With r2SCAN+rVV10, we obtain for a substrate-free TiO2 film (tetragonal rutile, P42/mnm) with (100) orientation and 10 layers of cations (clean slab) (remark: not checked against measurements) a surface stress f along the 2.95 Å cell axis (f > 0 for tension) of 1.65 N/m, an in-plane surface stress normal to the 2.95 Å lattice vector (positive = tensile) of -1.52 N/m and an absolute shear surface stress along the 2.95 Å lattice vector of 0.06 N/m.